First-principles data

[a collision-limit estimate on PBE0-D3(BJ)] gas-phase reaction [GaH2(vinyl)]2 → 2 GaH2(vinyl) (remark: not checked against measurements): log10 of an upper bound on the high-pressure rate constant in s⁻¹ at 200 °C = 8.6, log10 of an upper bound on the high-pressure rate constant in s⁻¹ at 300 °C = 10.5, log10 of an upper bound on the high-pressure rate constant in s⁻¹ at 400 °C = 11.8
[HSE06 ΔSCF] simulation model 2 of a non-crystalline SiO2 layer over non-crystalline InGaZnO4, In atom (bonded to 4 O at 2.12 to 2.36 Å and 1 Si at 2.65 Å; 1.9 Å from the defect's centre; 1.1 Å into the amorphous InGaZnO4 from the interface) at an O vacancy (charge 0; 0.4 Å into the amorphous SiO2 from the interface) in a stack (remark: atoms' shifts narrowly missed their lab check; one small model of the interface; includes a wider rearrangement of the stack): In 3d chemical shift relative to the same atom in the absence of the defect = -0.22 eV
[rev-vdW-DF2//r²SCAN+rVV10] Cu(111) (clean surface), reaction Hf(NMe2)4 → Hf(NMe2)3* + NMe2* (Hf(NMe2)4 = tetrakis(dimethylamido)hafnium) at a full inhibitor layer of 1-hexyne (bound by BuCCH → C6H9* + ½ H2; 6.1 per nm²), less one molecule per cell,, 1.48 nm² cell (remark: not checked against measurements; a surface atom is drawn up, over an unknown barrier; from a constrained structure, not a true saddle; its electronic state is in doubt; the inhibitors move aside, over an unknown barrier): apparent activation energy relative to the separated reactants = 3.50 eV, activation barrier relative to the adsorbed state = 4.20 eV
[r²SCAN-D4/SMD//B3LYP-D4 with 12 explicit outer waters] aqueous equilibrium [WO3(OH)]⁻ + C6H6O2 ⇌ [WO2(C6H4O2)(OH)(H2O)]⁻, ligand, in any protonation state: catecholate (remark: not checked against measurements, and ωB97M-V/SMD's mean absolute error on binding constants is 1.8 log units): log K at 25 °C = 7.6
[PBE0-D3(BJ)//ωB97X-D3(BJ)] the gas-phase dissociation C2N2 → NCC + N, parent molecule: cyanogen (remark: not checked against measurements): ΔE_diss(0 K) = 8.62 eV
[PBE0-D3(BJ)] gas-phase reaction GeH3(NHMe) → GeH4 + HN=CH2: modulus of the imaginary harmonic frequency of the transition structure = 1000 cm^-1, RTS(C-H) for bond breaking = 2.017 Å, RTS(Ge-N) for bond breaking = 1.949 Å, transition-state Ge-H bond length (bond being formed) = 1.947 Å
[HSE06-D3//r²SCAN+rVV10] SiH3Cl/α-cristobalite SiO2(101), single-silanol density 4.9 nm⁻², coverage 0.61 per nm², intact (remark: the same calculation in r2SCAN+rVV10 missed its lab check): adsorbate binding energy Eb (more negative = stronger binding) = -0.46 eV
[HSE06//r²SCAN+rVV10] a rearranged form of amorphous Si3N4 with NH2 and NH, after replacing 3.4 NH2 per nm² by Br, 1.16 nm² cell (remark: a rebuilt layer, which a real surface needn't reach; one patch of a glass that a learned potential made): Ev of the slab's upper half relative to E_vac = -6.81 eV, vacuum-referenced CBM projected on the upper half of the slab = -1.49 eV